DFT results

Ta2FeO6 (space group C2/m) by DFT-HSE06 -> ΔHf -2.66 eV per atom
W2TaHf5C8 (space group P2/m) by DFT-HSE06 -> ΔHf -0.75 eV per atom
MoWCr2N4 (space group P-6m2) by DFT-r2SCAN -> ΔHf -0.47 eV per atom
ZnAg5Mg4 (space group P4/mmm) by DFT-r2SCAN -> ΔHf -0.18 eV per atom
Nb2HfSb (space group Cmcm) by PET-OMat-S (machine-learned potential) -> ΔHf -0.27 eV per atom
SrAg2GaGe (space group I4mm) by OFR2 (remark: doubtful: it includes the strain energy of another functional's geometry) -> ΔHf -0.36 eV per atom
Bi3AsS6 (space group Cmc21) by rSCAN (remark: doubtful: it includes the strain energy of another functional's geometry) -> ΔHf -0.28 eV per atom
Ru2LaGe2 (space group I4/mmm) by TM (remark: doubtful: it includes the strain energy of another functional's geometry) -> ΔHf -0.72 eV per atom